formula; space group; case; theory; surface energy [J/m²]
C2H7FeO8P; P21/c, #14; (0 1 0) face, outermost layer H, subsurface O; r2SCAN+U+rVV10; 0.47
C10H10Cl4MnN2; C2/c, #15; (2 0 -1) face, outermost layer H, subsurface CH; r2SCAN+rVV10; 0.17
AgAlO2; Pna21, #33; (1 0 0) face, outermost layer O, subsurface AgAl; r2SCAN; 1.29
Al2Pd5Y; I4/mmm, #139; (1 0 1) face, outermost layer half a layer of Pd, subsurface Pd and Al; r2SCAN; 1.68